Calculated properties

Compound  Space group  Theory  Atomic volume [Å³/atom]
La4Sb2AsTe  P2/m  r2SCAN+rVV10  33.1
RbGa₂I₈  C2/m  r2SCAN+rVV10  50.1
K₃WBr₂Cl₆  C2/m  r2SCAN+U+rVV10  31.2
VGa₁₂Al₆  R3̄  r2SCAN  17.7